a collision-limit estimate on r²SCAN-D4//PBE0-D3(BJ) predicts that the gas-phase reaction Zr(OMe)3(OiPr) → Zr(OMe)3 + OiPr (remark: not checked against measurements) has a log10 of an upper bound on the high-pressure rate constant in s⁻¹ at 200 °C of -30.1, a log10 of an upper bound on the high-pressure rate constant in s⁻¹ at 300 °C of -21.3 and a log10 of an upper bound on the high-pressure rate constant in s⁻¹ at 400 °C of -15.1.

PBEsol on r²SCAN geometries gives Sc on Ga's site at the prismatic stacking fault on (11-20) in GaN [No. 186] (with a shift of 1/2[1-101], charge 0) (remark: not checked against measurements) an E_seg at the site nearest the fault plane, negative for binding of -0.173 eV.

ωB97M-V//r²SCAN+rVV10 predicts that bis(ethylcyclopentadienyl)ruthenium adsorbed on a full inhibitor layer of HCOOH (bound by HCOOH + OH* → CHO2* + H2O; 1.4 per nm²), less one molecule per cell, on methylated a-SiO₂ representing SiOCH, with surface densities of 2.8 nm⁻² for Si-CH₃ and 1.4 nm⁻² for OH (1.45 nm² cell) (remark: not checked against measurements; one patch of a glass that a learned potential made; the slab may have a lower form) has a molecular E_ads, negative for exothermic adsorption of -0.74 eV.

r2SCAN predicts that an O atom (bonded to 3 Ga; 3.43 Å from the defect) at interstitial H (charge +1; as a hydroxyl; nearest metals Ga at 2.4 Å, Ga at 2.5 Å, Ga at 3.0 Å, Ga at 3.3 Å and Ga at 3.4 Å) in amorphous Ga2O3 (remark: not checked against measurements; a learned potential made the glass; without the cell's charged background, about 0.2 eV higher per unit of positive charge; with the core hole its sign may differ) has an initial-state O 1s core-level shift (CLS) from the mean O binding energy in the defect-free film of 0.44 eV and an initial-state O 1s core-level binding energy shift relative to the same atom in the defect-free structure of 0.60 eV.